Simulation summary

SCAN gives TiNi4Sn3 (I4/mmm) a calculated bandgap of 0.00 eV.
PET-MAD-S 1.6 (machine-learned potential) predicts that AlY (Pm-3m) has an isotropic shear modulus μ (Hill approximation) of 38.80 GPa, a VRH Young's modulus of 95.83 GPa, a second-order elastic constant C11 of 86.22 GPa, a second-order elastic constant C12 of 47.30 GPa, a second-order elastic constant C44 of 61.39 GPa and a Voigt-Reuss-Hill Poisson ratio ν_VRH of 0.235.
BEEF-vdW predicts that In2Ga2Sn3 (P-1) has a D(E) averaged from about 0.2 eV below to about 0.2 eV above E_F of 0.451 states/eV per atom.
rVV10 predicts that Ti4Ta4TeSe3 (I4mm) has a D(E) averaged from about 0.4 eV below to about 0.4 eV above E_F of 0.666 states/eV per atom, an isotropic shear modulus μ (Hill approximation) of 38.05 GPa, a VRH Young's modulus of 95.40 GPa, a second-order elastic constant C13 of 25.24 GPa, a second-order elastic constant C33 of 60.44 GPa and a second-order elastic constant C44 of 20.14 GPa.
DFT (PBEsol) predicts that Nb2TaMo (Fm-3m) (on the lattice of Nb2WMo) has a bulk modulus B_0 of 238 GPa.
HSE06@PBE gives PbGe3O8 (C2/m) (-1.6% uniaxial strain along [010]) a calculated minimum direct band gap of 2.256 eV.
LAK predicts that Cr2Ru (Fd-3m) has a D(E) averaged from about 0.2 eV below to about 0.2 eV above E_F of 0.745 states/eV per atom.
hybrid DFT (HSE06) gives ScAg5As (P4/mmm) a wavenumber of the lowest-lying optical phonon at the Brillouin zone centre (negative if imaginary) of 61.21 cm⁻¹.
r²SCANh predicts that Na2UF6 (Immm) has a net spin moment of 0.22 μ_B/atom.
hybrid DFT (HSE06) gives KRb5Ag2Br4 (C2/m) (-1.5% uniaxial strain along [100]) an average volume per atom of 43.9 Å3/atom.
hybrid DFT (HSE06) gives Ga5Al2Sb7 (I-4m2) (+2.4% uniaxial strain along [001]) a calculated minimum direct band gap of 0.992 eV, a strain energy of 3.434 meV atom⁻¹ and a longitudinal stress in uniaxial tension (+) or compression (−) of 1.586 GPa.
DFT (PBEsol) predicts that Fe8Al2Si (C2/m) (no spin) has a lattice constant a of 11.40 angstrom, a cell length b of 3.921 angstrom, a unit-cell edge length c of 6.065 angstrom, a mass density of 7.560 g/cm^3 and a mean distance to the closest neighbouring atom of 2.303 angstrom.
HISS predicts that Ca2NiAu3Ga4 (P-4m2) (+3.6% biaxial strain in the (100) plane) (remark: doubtful) has a D(E) averaged from about 0.2 eV below to about 0.2 eV above E_F of 0.353 states/eV per atom and a strain energy of 15.06 meV atom⁻¹.
HSE06+D3(BJ) gives C6F8O4 (P-1) (at 4.5 GPa) a calculated bandgap of 4.37 eV.
DFT (PBEsol) gives beryllium diphosphide (P21/c) (at 5 GPa) (remark: doubtful) a conduction-band effective mass of 0.42 mₑ.
DFT (PBEsol) gives Ba2Zn7Al (P-4m2) a D(E) averaged from about 0.2 eV below to about 0.2 eV above E_F of 0.693 states/eV per atom.
hybrid DFT (HSE06) predicts that Hg2BiSbO6 (R-3) has a calculated minimum direct band gap of 3.050 eV and a median photon energy of the optical transitions of 7.117 eV.
PBEsol+DMFT predicts that ZrMnPt2 (Pmmm) (+0.5% biaxial strain in the (001) plane) (remark: not the ground state) has a calculated bandgap of 0.00 eV.
hybrid DFT (HSE06) predicts that LiNbSe3 (R-3) has a calculated minimum direct band gap of 1.427 eV.
EAM (force field) predicts that Ti5MoFe6 (Immm) has an average volume per atom of 14.0 Å3/atom.
DFT (r2SCAN) gives Sr3LiPd3 (Cmcm) (+5.4% shear strain between [010] and [100]) a mean distance to the closest neighbouring atom of 2.850 angstrom, a min. Sr–1NN distance of 3.034 angstrom and a longest Sr bond length in the first coordination shell of 3.988 angstrom.
DFT (r2SCAN) predicts that Ti3Ru2NiGa2Al (Amm2) has a D(E) averaged from about 0.2 eV below to about 0.2 eV above E_F of 0.667 states/eV per atom.
DFT (PBEsol) predicts that PdTe5 (Cmmm) has a mass density of 7.235 g/cm^3, a mean distance to the closest neighbouring atom of 2.839 angstrom, a lattice constant a of 4.050 angstrom, a cell length b of 14.26 angstrom, a unit-cell edge length c of 5.918 angstrom and a ⟨d_NN⟩ (Pd site, 6-fold coordination) of 2.785 angstrom.
MACE-MPA-0 (machine-learned potential) predicts that Mg4La4BiP3O2 (Amm2) has a wavenumber of the lowest-lying optical phonon at the Brillouin zone centre (negative if imaginary) of -29.08 cm⁻¹.